Formula	Space group	System	Theory	Remark	Result	observed
TiSn3S3Se5	P3m1	-	PBE+D3(BJ)	-	heat of formation -0.59 eV per atom	-
orthorhombic O$_4$SiSn	No. 65	under +5.4% shear between [100] and [001]	PBE	-	nearest-neighbor distance averaged over all atoms 1.847 Å; min. Si–1NN distance 1.775 Å; distance from silicon to the furthest atom in its first coordination sphere 1.882 Å	-
cubic InLi$_2$Ni	No. 216	biaxial ε$_∥$ = -2.4%, (111) plane	PBEsol	-	lattice parameter a 6.051 Å; volumetric mass density 5.622 g cm⁻³; nearest-neighbor distance averaged over all atoms 2.592 Å; min. Ni–1NN distance 2.587 Å; distance from nickel to the furthest atom in its first coordination sphere 2.719 Å; relative change in the (111) interplanar spacing 1.395 %	-
tetragonal MgO$_4$Sr	No. 97	-	PBE	-	heat of formation -1.42 eV per atom	-
tetragonal Al$_2$CoRu	No. 123	-	SevenNet-l3i5 (machine-learned potential)	without LO-TO splitting	ω$_{max}$(Γ) 347 cm⁻¹	-
orthorhombic Cu$_3$Ni	No. 47	biaxial ε$_∥$ = -1.2%, (001) plane	PBE	-	volume per atom 11.5 Å³ per atom	-
tetragonal SrHfO$_3$ (strontium hafnium oxide)	No. 127	-	HSE06@PBE	-	computed band-gap energy 5.57 eV	SrHfO3 (cubic perovskite, Pm-3m): band gap 6.1 eV
tetragonal B$_8$Gd$_5$Ge$_2$	No. 127	-	PBE+U	-	heat of formation -0.63 eV per atom	-
TaNbC2	P-6m2	-	PET-MAD-S 1.6 (machine-learned potential)	-	wavenumber of the lowest-lying optical phonon at the Brillouin zone centre (negative if imaginary) 188.4 cm⁻¹	-
monoclinic Ge$_2$Pb$_2$Se$_3$Te$_3$	No. 8	+3% equibiaxial strain in (001), other strain components zero	LDA	-	D(E) averaged from about 0.2 eV below to about 0.2 eV above E$_F$ 0.556 states/eV per atom; energy relative to the unstrained structure 15.74 meV/atom; mean in-plane stress σ$_∥$ (positive = tensile) 2.841 GPa	-
ScGe2SbS5	P3m1	-	vdW-DF	-	volume per atom 23.7 Å³ per atom	-
trigonal MgO$_6$Zn$_5$	No. 164	-	PBE	-	lattice parameter a 3.058 Å; unit-cell edge length c 14.97 Å; volumetric mass density 6.126 g cm⁻³; nearest-neighbor distance averaged over all atoms 2.157 Å; min. O–1NN distance 2.128 Å; distance from oxygen to the furthest atom in its first coordination sphere 2.176 Å	-